formula	space group	system	functional	remark	result
cubic yttrium(III) oxide	Ia-3, no. 206	Co incorporated on the Y sublattice (Co_Y), 6-fold O-coordinated Y site, mean distance 2.28 Å, total magnetic moment 3 μB for q = -1 and 2 μB for q = -2, metastable configuration for q = -1	HISS	this method missed its lab check	transition level above valence band (-1/-2) 5.71 eV; transition level below conduction band (-1/-2) 0.71 eV
cubic InAl3P4	P-43m, no. 215	Pd incorporated on the In sublattice (Pd_In), ordered phase of the alloy	DD-RSH-CAM	less sure for a partly filled d or f shell; a charge may not be stable	transition level above valence band (+2/+1) 0.03 eV; transition level below conduction band (+2/+1) 2.52 eV
2H-molybdenum diselenide	-	interstitial Cr (Cr_i)	HSE06	a lower state may be missing; a less sure level; less sure for a partly filled d or f shell; a charge may not be stable; this method missed its lab check	transition level above valence band (+2/+1) 0.23 eV; transition level below conduction band (+2/+1) 1.18 eV
cubic InAl3As4	P-43m, no. 215	Au incorporated on the Al sublattice (Au_Al), ordered phase of the alloy	HSE06	spin-orbit coupling matters here, and is left out; less sure for a partly filled d or f shell; a lower state may be missing	transition level above valence band (+1/0) 0.28 eV; transition level below conduction band (+1/0) 1.87 eV; transition level above valence band (0/-1) 0.68 eV; transition level below conduction band (0/-1) 1.47 eV
cubic diamond (carbon)	-	Mg at a substitutional site adjacent to Sn at a substitutional site (Mg_C–Sn_C), global-minimum configuration found for each charge state	r2SCAN	-	transition level above valence band (+1/0) 0.46 eV; pressure coefficient of the transition level's height above the valence band (+1/0) 1 meV/GPa; pressure coefficient of the transition level's depth below the conduction band (+1/0) 4 meV/GPa
m-hafnium dioxide	-	Lu incorporated on the Hf sublattice adjacent to Lu incorporated on the Hf sublattice (Lu_Hf–Lu_Hf), total magnetic moment 1 μB for q = +1 and 0 μB for q = 0	DD-r2SCAN	the host itself traps this carrier about as well	transition level above valence band (+1/0) 0.95 eV; transition level below conduction band (+1/0) 5.63 eV
tetragonal hafnium orthosilicate	I41/amd, no. 141	Au incorporated on the Hf sublattice (Au_Hf)	HSE06	spin-orbit coupling matters here, and is left out; less sure for a partly filled d or f shell; the host's gap may be too narrow	transition level above valence band (0/-1) 1.62 eV; transition level below conduction band (0/-1) 5.62 eV; transition level above valence band (-1/-2) 2.80 eV; transition level below conduction band (-1/-2) 4.45 eV; transition level above valence band (-2/-3) 4.89 eV; transition level below conduction band (-2/-3) 2.36 eV
alpha-quartz silicon dioxide	P3221, no. 154	C incorporated on the O sublattice adjacent to C incorporated on the Si sublattice (C_O–C_Si), global-minimum configuration found for each charge state	r2SCAN	not checked against measurements	transition level above valence band (+2/+1) 0.96 eV; pressure coefficient of the transition level's height above the valence band (+2/+1) 42 meV/GPa; pressure coefficient of the transition level's depth below the conduction band (+2/+1) 51 meV/GPa
silicon	-	N at a substitutional site adjacent to interstitial C (N_Si–C_i), total magnetic moment 1 μB for q = 0 and 0 μB for q = -1	HSE06	-	transition level above valence band (0/-1) 0.98 eV; transition level below conduction band (0/-1) 0.16 eV
beta-silicon nitride	-	C incorporated on the Si sublattice adjacent to a N vacancy (C_Si–V_N), 3-fold Si-coordinated N site, mean distance 1.73 Å, total magnetic moment 1 μB for q = 0 and 0 μB for q = -1, metastable configuration for q = -1	r2SCAN	this method missed its lab check	transition level above valence band (0/-1) 3.37 eV; transition level below conduction band (0/-1) 1.62 eV
In3AlAs4	P-43m	K on Al's site, an ordered alloy	r2SCAN+rVV10 with HSE06 band edges	spin-orbit coupling matters here, and is left out; may be too deep; a charge may not be stable	transition level above valence band (+1/0) 0.10 eV; transition level below conduction band (+1/0) 0.93 eV
Sn on B's site beside O on N's site in free-standing monolayer h-BN	-	-	rev-vdW-DF2	such values missed their lab check	transition level above valence band (0/-1) 4.28 eV; transition level relative to the vacuum level (0/-1) -1.69 eV
orthorhombic silicon carbodiimide nitride	Aea2, no. 41	Zr incorporated on the Si sublattice (Zr_Si)	G0W0 from r2SCAN + r2SCAN relaxation energies	less sure for a partly filled d or f shell; a charge may not be stable; an unsure finite-size correction; may be too deep; the carriers may be the host's own; the host's gap may be too narrow; not converged with the cell's size; not checked against measurements	transition level above valence band (-2/-3) 6.49 eV
magnesium aluminum oxide spinel	Fd-3m, no. 227	interstitial W (W_i)	r2SCAN with HSE06 band edges	a lower state may be missing; spin-orbit coupling matters here, and is left out; less sure for a partly filled d or f shell; the host's gap may be too narrow	transition level above valence band (-1/-2) 6.86 eV; transition level below conduction band (-1/-2) 0.32 eV
an adatom of K on free-standing monolayer GaSe	-	-	dielectric-dependent range-separated hybrid r2SCAN	a shallow level, mostly set by the cell's size; depends on the cell's size; one charge is never the lowest (negative U); such values missed their lab check	transition level above valence band (+1/0) 2.99 eV; transition level below conduction band (+1/0) 0.74 eV; transition level relative to the vacuum level (+1/0) -3.80 eV
wurtzite GaN	P63mc	Ca on Ga's site next to Si on Ga's site, in its lowest form at each charge	DD-r2SCAN	not checked against measurements	transition level above valence band (+1/0) 0.50 eV; pressure coefficient of the transition level's height above the valence band (+1/0) -3 meV/GPa; pressure coefficient of the transition level's depth below the conduction band (+1/0) 41 meV/GPa